Calculated properties

## AB thermal ALD cycle for Co on Co(0001) with A = Co(Me-amd)2 and B = O3, doses: 10 Pa for 2 s then 100 Pa for 10 s, with 5 s purges, Me-amd: N,N'-dimethylacetamidinate
a mean-field microkinetic model on rev-vdW-DF2 (worse than guessing on published processes) results
remark: this model missed its lab check; the growth of metal is probably false, as such processes give oxides; may miss an oxide, with no Hubbard U; the model has no sink for the precursor's carbon, so any that stays limits growth; saturation is unsure, as dense layers rebuild the surface; self-limited growth
net Co deposition per ALD cycle at 300 °C: 2.3 atoms/nm²
net Co deposition per ALD cycle at 400 °C: 4.7 atoms/nm²

## CoH(PF3)4/SiH3N(CH3)2 thermal ALD of CoSi2 (CoH(PF3)4 dosed first) on Co/Si-terminated CoSi2(110), doses: 10 Pa for 2 s then 100 Pa for 10 s, with 5 s purges
a mean-field microkinetic model on RPBE//rev-vdW-DF2 (worse than guessing on published processes) results
remark: this model missed its lab check; growth from the precursor alone may be false; some by-products' volatility is assumed; saturation is unsure, as dense layers rebuild the surface; no growth of CoSi2, with solid Si3N4 favoured; that may be false, as this functional puts deposition too far uphill; not yet steady
net Co deposition per ALD cycle at 100 °C: 0.045 atoms/nm²
net Si deposition per ALD cycle at 100 °C: 0.091 atoms/nm²